Computed values

With DFT-LDA, we obtain for WN (Fm-3m) a formation enthalpy of -0.1 eV/atom. Experiment gives WN (δ, WC-type, P-6m2) a formation enthalpy of -24.5 kJ/mol, or -0.127 eV/atom (298 K).
With MACE-MPA-0 (machine-learned potential), we obtain for Ta4Ti2N3 (C2/m) a formation enthalpy of -1.1 eV/atom.